First-principles data

Crystal & Space group & Case & measured & Theory & Result \\
\hline
hexagonal La(OH)3 & P63/m & - & - & DFT-r2SCAN & modulus of elasticity in shear 20 GPa; elastic modulus 54 GPa \\
Ho2Cu4GaSi3 & P4mm & - & - & DFT-PBEsol & ρph(300 K) along the most conductive axis 10.20 μΩ-cm; ratio of the largest to the smallest principal resistivity 1.07; ρph(77 K) from Ziman's resistivity formula 1.62 μΩ-cm; temperature coefficient of resistivity (TCR) due to electron-phonon scattering at 300 K 0.373 % per K; electron mean free time in the Drude model at 300 K 17.8 fs; plasma frequency (PBEsol) 5.08 eV \\
stannite Cu2ZnSiTe4 & I-42m & - & density 5.77 g/cm³ (stannite, 300 K, X-ray) & r2SCAN+rVV10 & volumetric mass density 5.80 g/cm3; energy relative to the most stable decomposition products 11 meV atom⁻¹; cohesive energy Ec 3.30 eV/atom \\
Pr2N & P-3m1 & (01-13) surface & - & DFT-r2SCAN & surface energy per unit area 0.85 J/m² \\